DFT results

HISS run on Ag2InBS4 in I-4, No. 82, (100) surface plane, 11.1 Å film finished: E_vac − E_CBM = 3.27 eV
HISS run on CrSi in P4/nmm, (110) surface, 10.6 Å film (remark: doubtful: it includes the strain energy of another functional's geometry) finished: γ_surf = 2.32 J m-2